| Formula | Space group | System | Functional | Theoretical widest gap near the Fermi level [eV] | Theoretical gap between filled and empty levels [eV] |
|---|---|---|---|---|---|
| Mg3Zn4O7 | No. 12 | Zn_Mg^{0} defect (site 1 of 2), 28-atom supercell | r2SCAN | 2.575 | 2.575 |